We ran r2SCAN+D3(BJ) on RbCsCaH4 in I4mm and found that its harmonic average of the effective mass of holes over crystal directions is 1.196 m₀.

We ran PBEsol on Mg3Cd3SeTe5 in P3m1 and found that its harmonic average of the effective mass of holes over crystal directions is 0.293 m₀, its Voigt–Reuss–Hill shear modulus is 12.61 GPa, its Young's modulus (Voigt–Reuss–Hill average) is 34.21 GPa, its elastic constant C11 is 58.18 GPa and its elastic constant C12 is 33.26 GPa.

When Al2Ge2O7 in C2/m is calculated with EV93 (remark: doubtful), the harmonic average of the effective mass of holes over crystal directions is 1.859 m₀.

When Cd3Se2Te in I-4m2 is calculated with SCAN, the harmonic average of the effective mass of holes over crystal directions is 0.199 m₀.

When CuGePO in R3m is calculated with r²SCAN, the harmonic average of the effective mass of holes over crystal directions is 0.436 m₀.

When GaSBr in C2/m is calculated with rVV10, the harmonic average of the effective mass of holes over crystal directions is 0.735 m₀, the Voigt–Reuss–Hill shear modulus is 10.38 GPa, the Young's modulus (Voigt–Reuss–Hill average) is 26.50 GPa and the Poisson's ratio (Hill) is 0.276.

When ZrTeS4 in C2/m is calculated with GLLB-SC, the harmonic average of the effective mass of holes over crystal directions is 0.366 m₀.

When LiHgI3 in C2/m is calculated with PBEsol, the harmonic average of the effective mass of holes over crystal directions is 0.453 m₀, the Voigt–Reuss–Hill shear modulus is 6.85 GPa, the Young's modulus (Voigt–Reuss–Hill average) is 17.99 GPa, the highest phonon frequency at q = 0 for the cell used in the calculation is 220.1 cm⁻¹, the Poisson's ratio (Hill) is 0.312 and the speed of sound (longitudinal, polycrystalline) is 2.104 km/s.

When InPS2Se2 in P1 is calculated with HSE06 (remark: doubtful), the harmonic average of the effective mass of holes over crystal directions is 0.805 m₀.

We ran LDA on PCl2Br in P1 and found that its harmonic average of the effective mass of holes over crystal directions is 0.426 m₀, its Voigt–Reuss–Hill shear modulus is 4.56 GPa, its Young's modulus (Voigt–Reuss–Hill average) is 11.91 GPa and its Poisson's ratio (Hill) is 0.306.

When Cd2Zn5S7 in R3m is calculated with PBEsol, the harmonic average of the effective mass of holes over crystal directions is 0.520 m₀, the Voigt–Reuss–Hill shear modulus is 27.51 GPa, the Young's modulus (Voigt–Reuss–Hill average) is 73.16 GPa, the elastic constant C11 is 107.8 GPa and the elastic constant C12 is 54.17 GPa.

We ran PBEsol on TlCdInI5Br in P1 and found that its harmonic average of the effective mass of holes over crystal directions is 0.748 m₀, its Voigt–Reuss–Hill shear modulus is 5.78 GPa, its Young's modulus (Voigt–Reuss–Hill average) is 15.46 GPa, its highest phonon frequency at q = 0 for the cell used in the calculation is 152.6 cm⁻¹, its energy relative to the composition-weighted average of TlCdInBr6 and TlCdInI6 in their P312 forms is 0.287 meV per atom and its Poisson's ratio (Hill) is 0.336.

When AlAsSiS in P3m1 is calculated with PBEsol+D3, the harmonic average of the effective mass of holes over crystal directions is 0.450 m₀.

We ran r2SCAN+rVV10 on Mg2PbSnSe4 in Pmm2 and found that its harmonic average of the effective mass of holes over crystal directions is 0.327 m₀.

When CsZnBiBr6 in P312 is calculated with r²SCAN (remark: doubtful: two programs disagree under PBEsol), the harmonic average of the effective mass of holes over crystal directions is 5.612 m₀.

When Bi2GaO4F in C2/m is calculated with LDA, the harmonic average of the effective mass of holes over crystal directions is 0.980 m₀.

We ran r²SCAN on Rb2PdF2Br2 in Pmm2 (remark: doubtful) and found that its harmonic average of the effective mass of holes over crystal directions is 2.927 m₀.

We ran PBEsol on LiTaPtZn in F-43m and found that its harmonic average of the effective mass of holes over crystal directions is 0.310 m₀, its Voigt–Reuss–Hill shear modulus is 79.70 GPa, its Young's modulus (Voigt–Reuss–Hill average) is 207.7 GPa, its elastic constant C11 is 225.1 GPa and its elastic constant C12 is 151.4 GPa.

When GaSnO3 in P-31m is calculated with r²SCAN, the harmonic average of the effective mass of holes over crystal directions is 0.745 m₀.

When Ba4PTe2I in I4/mmm is calculated with MS-PBEl, the harmonic average of the effective mass of holes over crystal directions is 0.696 m₀.

We ran PBEsol on Cu2HgO4 in I4_1/amd and found that its harmonic average of the effective mass of holes over crystal directions is 1.432 m₀, its Voigt–Reuss–Hill shear modulus is 15.78 GPa, its Young's modulus (Voigt–Reuss–Hill average) is 43.54 GPa, its elastic constant C11 is 158.8 GPa and its elastic constant C12 is 38.81 GPa.

We ran r²SCAN on Rb2NaZrOF5 in I4mm (remark: doubtful) and found that its harmonic average of the effective mass of holes over crystal directions is 3.915 m₀.

We ran mBJ on Hf2TiSnC4 in P3m1 and found that its harmonic average of the effective mass of holes over crystal directions is 0.491 m₀.

We ran TM on GaAl4As2Sb3 in I-4m2 and found that its harmonic average of the effective mass of holes over crystal directions is 0.204 m₀.

When Mg3Zn3S2Te4 in P1 is calculated with HISS, the harmonic average of the effective mass of holes over crystal directions is 0.597 m₀, the Voigt–Reuss–Hill shear modulus is 21.24 GPa, the Young's modulus (Voigt–Reuss–Hill average) is 55.88 GPa, the highest phonon frequency at q = 0 for the cell used in the calculation is 355.3 cm⁻¹, the energy relative to the composition-weighted average of Zn3STe2 and Mg3STe2 in their Imm2 forms is 33.68 meV per atom and the Poisson's ratio (Hill) is 0.316.

We ran r2SCAN+SOC on Cs2AcLaSe4 in P2/m and found that its harmonic average of the effective mass of holes over crystal directions is 0.646 m₀.

We ran r²SCAN on NaMgBN2 in I-4m2 and found that its harmonic average of the effective mass of holes over crystal directions is 1.446 m₀.

We ran optB88-vdW on BaSrH3I in C2/m and found that its harmonic average of the effective mass of holes over crystal directions is 0.379 m₀.

We ran LAK on Cd2HgSTe2 in Imm2 and found that its harmonic average of the effective mass of holes over crystal directions is 0.175 m₀.

We ran r²SCAN on Ba5Sb2P2 in Cc and found that its harmonic average of the effective mass of holes over crystal directions is 0.680 m₀, its highest phonon frequency at q = 0 for the cell used in the calculation is 268.2 cm⁻¹ and its energy relative to the composition-weighted average of Ba5P4 and Ba5Sb4 in their Cmce forms is 31.84 meV per atom.

We ran PBEsol on Na3As-type trisodium phosphide and found that its harmonic average of the effective mass of holes over crystal directions is 0.227 m₀, its Voigt–Reuss–Hill shear modulus is 15.32 GPa, its Young's modulus (Voigt–Reuss–Hill average) is 38.41 GPa, its elastic constant C11 is 51.24 GPa and its elastic constant C12 is 20.95 GPa.

When RbTlO2 in R-3m is calculated with LAK (remark: doubtful), the harmonic average of the effective mass of holes over crystal directions is 1.292 m₀.